Computed values

When the Cr3Si/Si (001) metal-semiconductor junction, with As segregated at the interface is calculated with r2SCAN meta-GGA, the specific interfacial energy is 1.75 J m⁻².

When the NbB2/SiGe (001) metal-semiconductor junction is calculated with r2SCAN meta-GGA, the specific interfacial energy is 1.52 J m⁻².

We ran r2SCAN meta-GGA on the V3Rh/O-terminated diamond (001) metal-semiconductor junction and found that its specific interfacial energy is -4.51 J m⁻².

When the Na/AlN (10-10) metal-semiconductor junction is calculated with r2SCAN meta-GGA, the specific interfacial energy is 1.77 J m⁻².